- gaseous BCl2(iPr-amd)⁺, doublet, cation of: dichloro(N,N'-diisopropylacetamidinato)borane: ωB97X-D3(BJ) distance between the central B atom and a coordinating Cl atom 1.779 angstrom, distance between the central B atom and a coordinating N atom 1.620 angstrom, angle subtended at B by two Cl atoms 119 °, smallest angle subtended at boron by its chlorine and nitrogen neighbours 112 °, largest chlorine–boron–nitrogen bond angle 114 °, angle subtended at B by two N atoms 78 °
- intermediate of the gas-phase addition Nb((CH3)3CN)(N(CH3)2)3 + BCl3 → Nb(BCl2NC(CH3)3)(N(CH3)2)3Cl, singlet state, after bond formation but before bond cleavage: ωB97X-D3(BJ) r_B–Cl (bond cleaved in the reaction) 1.97 angstrom, Mayer bond order of the B–Cl bond broken in the reaction 0.74, r(Nb–Cl) for the bond made in the reaction 2.62 angstrom, MBO of the Nb–Cl bond that forms in the reaction 0.62, r(B–N) for the bond made in the reaction 1.50 angstrom, MBO of the B–N bond that forms in the reaction 0.99